DFT results

| Compound | Symmetry | Case | Theory | Remark | Result |
|---|---|---|---|---|---|
| tetragonal perovskite strontium hafnate | - | Sr-site vanadium, substituted fraction x = 1/8 | HSE06 | - | net spin moment of the cell 3 μB; largest spin moment on one atom 2.496 μB |
| tetragonal dichromium boride | - | - | HSE06 | - | density of states within about 0.4 eV of the Fermi level 0.427 states/eV per atom |
| Hf2TaNb3W2Si4 | Pm | - | r²SCAN | - | density 11.06 g/cm³; mean distance to the nearest neighbour 2.606 Å; lattice constant a 6.182 Å; lattice constant b 5.088 Å; lattice constant c 6.191 Å; β of the conventional cell 90.01 ° |
| V5Cr4Zn | P4/mmm | - | LDA | - | density of states within about 0.2 eV of the Fermi level 0.884 states/eV per atom |
| TiZnIn2 | P4/mmm | - | PBEsol+DMFT | - | largest lasting moment of a d shell in the paramagnet 0.151 μB; largest instantaneous moment of a d shell 1.708 μB |
| TlCoB2O6 | R-3 | Ni substituting for Co, 1 in 4 | PBEsol | doubtful | substitution energy 0.9 eV |
| CePtSi | I41md | (100) surface, 6.1 Å film | PBEsol | - | work function 3.7 eV |
| Hf4IrZn3 | Pmmm | neutral Hf monovacancy (next to 8 Zn), calculated in a cell of 32 atoms | PBEsol | - | density of states within about 0.4 eV of the Fermi level 0.557 states/eV per atom |
| BaTi2AlO6 | Cm | neutral interstitial H, supercell size: 30 atoms, reference: pure elements | PBEsol | - | formation energy 0.6 eV |
| Hf2ZrIn3 | Cmmm | (0 1 0) slab, thickness t = 6.6 Å | SOGGA | - | work function 3.9 eV |
| NiPo | P63/mmc | (10-10) surface, 3.6 Å film | HSE06 | doubtful: it includes the strain energy of another functional's geometry | surface energy 0.4 J/m2 |
| HfV6Sn6 | P6/mmm | - | PET-MAD-S 1.6 (machine-learned potential) | - | formation energy -0.2 eV/atom |
| ZrZn3 | P63/mmc | - | WC | - | calculated band gap 0.0 eV |
| LiAlSnSe4 | Imma | - | Hartree-Fock | - | median energy of the optical transitions 11.49 eV |
| Pd2NiAu | P4/mmm | (1 1 0) slab, thickness t = 3.9 Å | PBEsol+DMFT | - | calculated band gap 0.0 eV |
| NiCu3Al | R3m | - | SevenNet-l3i5 (machine-learned potential) | without LO-TO splitting | highest zone-center phonon 310 cm-1 |
| YSc7N8 | Fm-3m | neutral Sc monovacancy (site 1 of 2), calculated in a cell of 32 atoms | r²SCAN+D3(BJ)-ATM | doubtful: the moment doesn't fit the electron count, so bands are partly filled on this k-mesh | net spin moment of the cell 1.89 μB; largest spin moment on one atom 0.298 μB |
| Ga3AlP3Sb | R3m | neutral P monovacancy (next to 4 Ga), calculated in a cell of 32 atoms | vdW-DF2 | doubtful: the moment doesn't fit the electron count, so bands are partly filled on this k-mesh | net spin moment of the cell 0.557 μB; largest spin moment on one atom 0.077 μB |
| Re3Ru | Imm2 | (1 0 0) slab, thickness t = 8.2 Å | PBEsol | - | work function 4.6 eV |
| Sc2Co2Si | P-1 | neutral Si monovacancy, calculated in a cell of 30 atoms | r²SCAN | doubtful: the average over energy may be far from the value at the Fermi level itself, and can even change the other way | density of states within about 0.4 eV of the Fermi level 0.856 states/eV per atom |
| TlInTiF6 | Cm | neutral F monovacancy (site 3 of 4), calculated in a cell of 36 atoms | HSE06 | - | calculated widest gap near the Fermi level 2.219 eV; calculated gap between filled and empty levels 0.843 eV; net spin moment of the cell 1 μB; largest spin moment on one atom 0.715 μB |
| In3N2P | Cmc21 | In-site Mg (site 3 of 3), substituted fraction x = 1/12 | PET-MAD-S 1.6 (machine-learned potential) | - | substitution energy -0.5 eV |
| ZrNiCuZn | F-43m | neutral Ni monovacancy, supercell size: 32 atoms, reference: pure elements | LDA | doubtful: it includes the strain energy of another functional's geometry | formation energy 1.2 eV |
| Ti3Nb2C2N3 | I4/mmm | (1 1 0) slab, thickness t = 8.6 Å | HSE06 | - | calculated band gap 0.0 eV |